[DFT (r2SCAN)] PdGeS (Pca21, #29), neutral Ge vacancy, 24-atom cell, μi = μi(pure element): defect formation energy = 3.06 eV
[r2SCAN+SOC] CuAg3Ba4 (Pmm2, #25), neutral Ba vacancy (next to 3 Ag and 4 Cu), 32-atom cell, μi = μi(pure element) (remark: doubtful: it includes the strain energy of another functional's geometry): defect formation energy = 1.55 eV
[PET-OMAD-S (machine-learned potential)] SnCu2SrSb2 (P-3m1, #164), neutral Sn-on-Sr antisite, 24-atom cell, μi = μi(pure element): defect formation energy = 2.64 eV
[r2SCAN+rVV10] Al8Ni4Ca (C2/m, #12), neutral Al vacancy (14-fold site), 26-atom cell, μi = μi(pure element): defect formation energy = 2.03 eV